First-principles data

Sr₃Si₄P₆ [P2₁/m] / DFT-r2SCAN / cell volume per atom: 22.6 A^3/atom
chalcopyrite magnesium silicon diphosphide / DD-RSH-CAM / calculated excess of the smallest direct bandgap over the fundamental bandgap at the DD-RSH-CAM level: 0.00 eV
MnFeAl [P4/nmm] / DFT-r2SCAN / density: 5.70 g/cc / signed distance to the hull of all other phases (positive above): 45 meV per atom / cohesive energy: 4.02 eV atom⁻¹ / D(E_F): 0.51 per eV per atom
MnCo₈ [I4/mmm] / DFT-r2SCAN (remark: not an altermagnet) / spin polarisation of the current along its most favourable direction: 0.00 % / maximum altermagnetic splitting ΔE_max: 0.00 eV / mean altermagnetic band splitting: 0.000 eV
ferrous titanate [P-1], transition: Néel / r2SCAN+U fit to orders / Néel temperature in the mean-field approximation from a fit to the energies of magnetic configurations: 68 K / Curie-Weiss temperature from energy mapping: 44 K / magnon bandwidth from energy mapping: 16 meV / spin-wave speed c from a spin model fitted to the energies of magnetic orderings: 1.3 km/s [lab value: FeTiO3 (ilmenite, R-3): Curie-Weiss temperature = 17 K]
MnNi₃ [I4/mmm] / DFT-r2SCAN / density: 8.56 g/cc / signed distance to the hull of all other phases (positive above): 29 meV per atom / cohesive energy: 4.47 eV atom⁻¹ / D(E_F): 0.62 per eV per atom
MgBeSi₂P₄(100) [I-4] / r2SCAN+rVV10 / surface energy σ: 1.09 J m-2
Ag₂I₃Cl(10-1) [P-1] / r2SCAN+rVV10 / surface energy σ: 0.25 J m-2
erniggliite (Tl₂SnAs₂S₆) / r2SCAN+rVV10 / bulk modulus K: 37 GPa
ScAlCO [P6₃mc] / DFT-r2SCAN / density: 3.58 g/cc / signed distance to the hull of all other phases (positive above): -36 meV per atom / cohesive energy: 6.45 eV atom⁻¹
BaGdCuO₂(BO₃) [P4bm], (100) surface / DFT-r2SCAN / surface energy σ: 1.10 J m-2
CsSc(SeO₄)₂ [P-3] / AFQMC on cohesion (against r2SCAN+rVV10) / auxiliary-field quantum Monte Carlo correction to the cohesive energy: -0.11 eV atom⁻¹
SrSc2F8 [I-42m] / DFT-HSE06 / calculated band gap: 9.15 eV
Mn₂FeCr₃O₈ [R-3m], transition: Néel / HSE06 fit to orders / θ_CW (HSE06, fit to magnetic configurations): -447 K
Ca₄ZnO₅ [C2/m] / DFT-r2SCAN / bulk modulus K: 124 GPa
In₅Se₆ [C2/m] / r2SCAN+rVV10 / modulus of rigidity: 26.4 GPa / elastic modulus: 68 GPa
Fe₆Ti₄O₁₅ [P-1] / r2SCAN+U / heat of formation: -2.41 eV atom⁻¹
CuCdVO₄ [Cmcm] / DFT-HSE06 / calculated band gap: 2.34 eV
CeHf₃O₈ [P-1] / DFT-r2SCAN / heat of formation: -3.72 eV atom⁻¹
Rh₂AgZn₃ [Cmmm] / DFT-r2SCAN / net magnetization: 0.00 μ_B/atom
BiMgO₃ [R3] / DFT-r2SCAN / bulk modulus K: 123 GPa
Ti₂Ni [Fd-3m], double counting: fixed, bands: pbesol, kelvin: 600 / PBEsol+DMFT at 600 K with a fixed double counting, paramagnetic / energy gap from paramagnetic DMFT: 0.0 eV / m*/m_band (DMFT): 1.20 / γ_DMFT per f.u.: 15.3 mJ/(mol K²) / maximum persistent local magnetic moment along one axis in the paramagnetic state (DMFT): 0.30 Bohr magnetons / maximum instantaneous local moment along a single axis (DMFT): 1.66 Bohr magnetons
SrMnP2O7 [P21/c] / r2SCAN+U / density: 3.62 g/cc / signed distance to the hull of all other phases (positive above): -7 meV per atom
YMoO₃ [Pnma] / DFT-r2SCAN / net magnetization: 0.00 μ_B/atom